With optB88-vdW, we obtain for the (110) surface of cubic PdRuP (F4̄3m, No. 216) (7.8-Å-thick slab) a surface energy per unit area of 1.71 J m-2.
With GGA-PBEsol, we obtain for the (110) surface of cubic IrAgCs₂Cl₆ (Fm3̄m, No. 225) (7.1-Å-thick slab) a surface energy per unit area of 0.25 J m-2.